Calculated properties

Calculations on the 96 O atoms in a-InGaZnO$_4$ (low density, 5.24 g/cc) (pristine, quenched model 3) with DFT (r2SCAN) (remark: not checked against measurements; a learned potential made the glass) yield a mean initial-state O 1s core-level shift (CLS) of the 12 sites with 2 Ga and 1 Zn nearest neighbours, relative to the mean binding energy of all O sites of 0.11 eV, a mean initial-state O 1s core-level shift (CLS) of the 4 sites with 1 Ga and 2 Zn nearest neighbours, relative to the mean binding energy of all O sites of -0.12 eV, a mean initial-state O 1s core-level shift (CLS) of the 8 sites with 2 In and 1 Ga nearest neighbours, relative to the mean binding energy of all O sites of -0.07 eV, an avg. O 1s ΔBE vs. overall mean (initial state, 5 sites bonded to 2 In + 1 Ga + 1 Zn) of 0.31 eV, a mean initial-state O 1s core-level shift (CLS) of the 7 sites with 2 In and 1 Zn nearest neighbours, relative to the mean binding energy of all O sites of -0.50 eV and a mean initial-state O 1s core-level shift (CLS) of the 6 sites with 2 In and 2 Zn nearest neighbours, relative to the mean binding energy of all O sites of 0.22 eV.